Computed values

| Formula | Symmetry | Theory | Atomic volume [Å³/atom] |
|---|---|---|---|
| HfZr6Ti5Fe2Se4 | Cm | r2SCAN | 18 |
| Ir7 La3 Rh2 | R-3m, rhombohedral | PBEsol | 18 |
| KAlSe2 | C2/c | AM05 | 31 |
| Ra1 Te1 | Fm-3m, cubic | r2SCAN+rVV10 | 47 |